First-principles data

a-InGaO (In:Ga = 2:1), O atom (bonded to 3 In and 1 Ga at 1.89 to 2.48 Å), quenched sample no. 6, free of defects
functional: HSE06 on r²SCAN geometries
remark: such values missed their lab check; a learned potential made the glass
¹⁷O QCC (C_Q): -3.45 MHz

amorphous In-Ga-Zn-O (In:Ga:Zn = 3:1:1), O atom (bonded to 2 In and 2 Zn at 1.96 to 2.21 Å), quenched sample no. 5, free of defects
functional: HSE06 on r²SCAN geometries
remark: such values missed their lab check; a learned potential made the glass
¹⁷O QCC (C_Q): 1.92 MHz

amorphous In-Ga-Zn-O (In:Ga:Zn = 5:1:6), O atom (neighbours Ga at 1.86 Å (which has 4 O), Zn at 2.01 Å (4 O), Zn at 2.04 Å (4 O), In at 2.23 Å (4 O); 3.32 Å from the defect) at an O vacancy with one H 3.3 Å away (charge -1; as H on metal; the missing O was bonded to 2 In and 2 Zn; the metals nearest to the vacant site are In at 1.6 Å, Zn at 1.8 Å, Zn at 2.0 Å, Zn at 2.3 Å and Zn at 3.6 Å)
functional: HSE06 on r²SCAN geometries
remark: such values missed their lab check; a learned potential made the glass; it may ionize in a larger cell; metals trap two of the electrons, and in HSE06 such forms are almost never as stable as charge +1; the sign means little, as η is near 1
¹⁷O QCC (C_Q): -2.08 MHz
electric-field-gradient (EFG) asymmetry η: 0.97

amorphous In-Zn oxide (In:Zn = 1:5), O atom (bonded to 4 Zn at 1.91 to 2.03 Å), defect-free, quenched sample 4
functional: DFT (r2SCAN)
remark: such values missed their lab check; a learned potential made the glass
¹⁷O QCC (C_Q): 2.69 MHz
electric-field-gradient (EFG) asymmetry η: 0.42

a-GaZnO (Ga:Zn = 2:1), O atom (bonded to 1 Ga and 3 Zn; 3.76 Å from the defect) at interstitial H (charge -1; as H on metal; nearest metals Ga at 1.5 Å, Ga at 3.3 Å, Zn at 3.3 Å, Ga at 3.3 Å and Ga at 3.4 Å)
functional: LAK on r²SCAN geometries
remark: such values missed their lab check; a learned potential made the glass; usually not the lowest form at this charge; includes a lasting rearrangement of the glass
¹⁷O QCC (C_Q): -2.04 MHz

amorphous In-Ga-Zn-O (In:Ga:Zn = 1:4:1), O atom (bonded to 2 In and 1 Ga; 3.89 Å from the defect) at an O vacancy holding one H (charge -1; as H on metal; the missing O was bonded to 1 In, 2 Ga and 1 Zn; nearest metals Zn at 2.1 Å, In at 2.2 Å, Ga at 2.2 Å, Ga at 2.8 Å and Zn at 3.1 Å)
functional: HSE06 on r²SCAN geometries
remark: such values missed their lab check; a learned potential made the glass; it may ionize in a larger cell; metals trap two of the electrons, and in HSE06 such forms are almost never as stable as charge +1
¹⁷O QCC (C_Q): 5.13 MHz

amorphous In-Ga-Zn-O (In:Ga:Zn = 1:1:2), O atom (bonded to 2 Ga and 1 Zn at 1.84 to 2.03 Å), quenched sample no. 8, free of defects
functional: HSE06 on r²SCAN geometries
remark: such values missed their lab check; a learned potential made the glass
¹⁷O QCC (C_Q): 4.09 MHz

a-InGaO (In:Ga = 1:5), O atom (bonded to 1 In and 2 Ga at 1.82 to 2.04 Å), quenched sample no. 3, free of defects
functional: DFT (r2SCAN)
remark: such values missed their lab check; a learned potential made the glass
¹⁷O QCC (C_Q): 4.66 MHz
electric-field-gradient (EFG) asymmetry η: 0.53